In5Ga3As8 [Pm] was studied in SCAN+rVV10 (remark: doubtful: it includes the strain energy of another functional's geometry), where its relative energy vs. the Pmm2 ordering with 38% heteroatomic pairs equals 4.070 meV per atom.